DFT results

Formula, Symmetry, Case, Theory, Result
Zr2TiAl, Fm-3m, -, r2SCAN+SOC, density of electronic states g(E) within roughly 0.2 eV on either side of the Fermi level 0.730 states/eV per atom; maximum spin magnetic moment on a single atom 1.503 μ_B; highest atom-resolved orbital moment mL in absolute value 0.027 μ_B
Sc6ZnTe2 (scandium zinc telluride), "P-62m, No. 189", "(10-10)-oriented surface, 6.7 Å thick layer", hybrid DFT (HSE06), theoretical electronic band gap 0.00 eV